Computed values

| compound | space group | method | remark | energy of mixing from PtS2 and PtTe2 in the P-3m1 structure [meV/atom] |
|---|---|---|---|---|
| PtTeS | P3m1, No. 156 | DFT (r2SCAN) | doubtful: it includes the strain energy of another functional's geometry | 63.52 |